Q: What does r2SCAN meta-GGA give for Hf2As (hafnium arsenide) (space group No. 58)?
A: The calculated band gap is 0.00 eV.